RbLi2Bi (Fm-3m, No. 225) by HSE06 -> energy of formation -0.4 eV per atom
Cs3NaMoWO8 (P3m1, No. 156) by AM05 -> energy of formation -2.3 eV per atom
Ti2Mo2GeSi (P4mm, No. 99) by HSE06 -> energy of formation -0.5 eV per atom
MoRh2Al3 (P4/mmm, No. 123) by LDA -> energy of formation -0.7 eV per atom
MoRhPt (I4mm, No. 107) by PBEsol -> energy of formation -0.3 eV per atom
CaMoO4 (P4/nbm) by r2SCAN -> energy of formation -2.7 eV per atom [experimental value: CaMoO4 (tetragonal, I41/a): formation enthalpy -1546 kJ/mol (298 K)]
TiNbGe (Ima2, No. 46) by rev-vdW-DF2 (remark: doubtful: it includes the strain energy of another functional's geometry) -> energy of formation -0.4 eV per atom
WNi2Al (P4/mmm, No. 123) by r2SCAN-L (remark: doubtful: it includes the strain energy of another functional's geometry) -> energy of formation -0.3 eV per atom
Nb2PdSi2 (Immm, No. 71) by PBEsol -> energy of formation -0.7 eV per atom
MgCu2GeTeSe3 (Cm, No. 8) by PBEsol -> energy of formation -0.4 eV per atom
Zr4ZnC2Sb (P-6m2, No. 187) by MACE-MPA-0 (machine-learned potential) -> energy of formation -0.7 eV per atom
Ir2B3 (P6_3/mmc, No. 194) by LDA -> energy of formation -0.1 eV per atom